{"formula": "am-InGaZnO4", "case": "Zn atom (neighbours O at 1.90, 1.99 and 2.12 Å; H at 1.76 Å; nearest metal Ga at 2.86 Å; 1.76 Å from the defect) at an O vacancy holding one H (charge 0; as H on metal; the missing O was bonded to 1 Ga and 2 Zn; nearest metals Ga at 1.9 Å, Zn at 1.9 Å, Zn at 2.2 Å, Zn at 3.4 Å and Ga at 3.8 Å)", "xc": "LAK on r²SCAN geometries", "remark": "a learned potential made the glass; it may ionize in a larger cell; this form is never the stable one in HSE06", "net s spin on the atom (in its PAW sphere) [electrons]": 0.008, "net p spin on the atom (in its PAW sphere) [electrons]": 0.009, "net d spin on the atom (in its PAW sphere) [electrons]": 0.006}
{"formula": "Si dangling bond backed by two Si and one Ge near the SiO2/Si0.5Ge0.5(001) interface, with the Si0.5Ge0.5 strained to Si", "case": "0.8 Å into the Si0.5Ge0.5 from interface 2, total charge +1, reaction: Si-H + H in a bond of the channel → bare Si + H2", "xc": "HSE", "remark": "one path at one site in one model; the H2 is bound to the site; the reactants have a lower arrangement; this method missed its lab check", "energy of the initial state relative to the neutral dangling bond alone, H2 in the gas and a hole at the valence edge of Si0.5Ge0.5 [eV]": 0.11}
{"formula": "monoclinic HfO2", "case": "La_{Hf}–Cu_{i} center, defect charge of +2", "xc": "r²SCAN", "Bader charge of Hf (one atom 3.9 Å from the defect's centre) [e]": 2.61, "Bader charge of O (one atom 3.9 Å from the defect's centre) [e]": -1.34, "Bader charge of O (one atom 4.2 Å from the defect's centre) [e]": -1.35, "Bader charge of Hf (one atom 4.2 Å from the defect's centre) [e]": 2.67, "Bader charge of O (one atom 5.4 Å from the defect's centre) [e]": -1.34}
{"formula": "β-Si3N4(0001) with 6.0 NH2 and 6.0 NH per nm²", "case": "etch step (*N)2(*NH)Si(SH) + HF(g) → (*N)2SiF(SH) + *NH2 (HF breaking the Si-N back bond (to *NH)), 1.50 nm² cell", "xc": "r²SCAN+rVV10", "remark": "the path runs on past a lower adduct", "zero-point correction to the reaction energy (from the separated reactants to the product) [eV]": 0.12}
{"formula": "diamond cubic Si", "sg": "Fd-3m, No. 227", "case": "Au_{Si}–Ga_{Si} center, ground-state structure at each charge state q", "xc": "HSE", "lowest principal value of the elastic dipole (positive if it expands the crystal) (charge -1, Fermi level at the valence band top) [eV]": -4.4, "middle principal value of the elastic dipole (positive if it expands the crystal) (charge -1, Fermi level at the valence band top) [eV]": 4.2, "highest principal value of the elastic dipole (positive if it expands the crystal) (charge -1, Fermi level at the valence band top) [eV]": 12.7}
{"formula": "amorphous In-Ga-Zn-O (In:Ga:Zn = 1:1:4)", "case": "O atom (bonded to 1 Ga and 3 Zn; 3.00 Å from the defect) at interstitial H (charge -1; as a hydroxyl; nearest metals Zn at 2.3 Å, Zn at 2.5 Å, Zn at 2.5 Å, Zn at 2.6 Å and Zn at 2.9 Å)", "xc": "r²SCAN", "remark": "not checked against measurements; a learned potential made the glass; metals trap two of the electrons, and in HSE06 such forms are almost never as stable as charge +1; includes a lasting rearrangement of the glass; without the cell's charged background, about 0.2 eV higher per unit of positive charge; with the core hole its sign may differ", "initial-state O 1s binding-energy shift (relative to its element's mean in the defect-free film) [eV]": 0.23, "initial-state O 1s binding-energy shift (relative to the same atom without the defect) [eV]": -0.01}
{"formula": "interstitial O near the interface of amorphous HfO2 on amorphous In3GaZn2O8", "case": "0.3 Å into the amorphous In3GaZn2O8 from interface 2, bonded to 1 Hf + 1 In + 1 O at charge 0, bonded to 2 Hf + 1 In at charge -2", "xc": "HISS", "remark": "one site in one model; not converged with the cell's size; its depth differs with its charge; the same calculation in HSE06 missed its lab check", "effective correlation energy U (charge -1) [eV]": -1.46}
{"formula": "diamond-cubic Ge", "sg": "Fd-3m", "case": "Bi on Ge's site next to S on Ge's site, at the measured lattice, charge -1, Cs symmetry, atom: the defect's S, with 2 Ge as neighbours", "xc": "r²SCAN", "single-atom (Einstein) wavenumber (stiffest axis, with all other atoms held) [cm-1]": 339, "single-atom (Einstein) wavenumber (middle axis, with all other atoms held) [cm-1]": 215, "single-atom (Einstein) wavenumber (softest axis, with all other atoms held) [cm-1]": 163}
{"formula": "rutile-type TiO2 with 1 Sc on the Ti sublattice and 1 Cl on the O sublattice per 16-formula-unit cell", "case": "energetically most favorable arrangement found, stress-free monoclinic cell (Cm), referred to ideal rutile axes with a ≤ b", "xc": "DFT-LDA", "remark": "not checked against measurements; the rutile cell can't hold a distortion that may lower it; undoped rutile TiO2 comes out much too soft; includes local shifts around the defects", "mean polar displacement of Ti along a [Å]": 0.060, "mean polar displacement of Ti along b [Å]": 0.060, "mean polar displacement of Ti along c [Å]": 0.008}
{"formula": "bare Pt(111) slab", "case": "surface Pt atom (bonded to H and 9 Pt, and to Si of the adsorbate; 0.2 Å above the adsorbate-free surface's top heavy atom) beside reacted SiHMe3 (split into C3H9Si (on Pt) and H (on Pt)), 0.94 nm⁻² coverage", "xc": "r²SCAN on r²SCAN+rVV10 geometries", "remark": "other products may be lower", "Bader charge of Pt (ground state) [e]": -0.47, "Bader charge of Pt (with the core hole, counting its charge) [e]": -0.34}
{"formula": "hydroxylated wurtzite ZnO(0001), with 5.6 bridging OH per nm²", "case": "ordered monolayer of the aminosilane C12H29NSi (O-H* + R-SiMe2(NMe2) → O-SiMe2R* + HNMe2, R = octyl), 2-molecule cell, 2.22 molecules/nm²", "xc": "rev-vdW-DF2", "remark": "this kind of calculation missed its lab check; the polar slab has an unscreened field", "monolayer thickness (from the uncoated surface's top atom to the molecules', not counting H) [Å]": 7.4}
{"formula": "BF3 adsorbed on the clean GaN(10-10) surface", "case": "associative (non-dissociative) adsorption at 1.01 nm⁻²", "xc": "HSE06-D3//r²SCAN+rVV10", "remark": "not checked against measurements; partly dissociated, with a bond stretched by over 18%", "adsorption energy (negative if bound) [eV]": -2.09}